formula & system & functional & remark & net GPC (Sc, 300 °C) [atoms/nm²] & net GPC (Sc, 400 °C) [atoms/nm²] \\
\hline
thermal ALD of ScSi on Sc/Si-terminated ScSi(010) (axes c < a < b) from ScCp3, then SiHCl3, then H2 & doses: 10 Pa for 2 s then 100 Pa for 10 s then 100 Pa for 10 s, with 5 s purges & a mean-field microkinetic model on optB88-vdW//rev-vdW-DF2 (worse than guessing on published processes) & this model missed its lab check; the model has no silicide that is richer in Si; the precursor already loosens a ligand as it lands; the model has no sink for the precursor's carbon, so any that stays limits growth; some by-products' volatility is assumed; no growth of ScSi, with solid C favoured; that may be false, as this functional puts deposition too far uphill & 0.00 & 0.14 \\